Simulation summary

half-Heusler YAuSn (F-43m), neutral Au vacancy, 24-atom cell, from the pure elements; r²SCAN; formation energy E_f: 1.83 eV